Computed values

Task: estimate the r2SCAN result for a carbon interstitial in Ni4GeSi (Pmn2_1).
Answer: binding energy of one added C atom -2.71 eV, volume that one added C atom takes up 8.0 Å³ and change of the cell's net moment with one C atom added 0.00 μB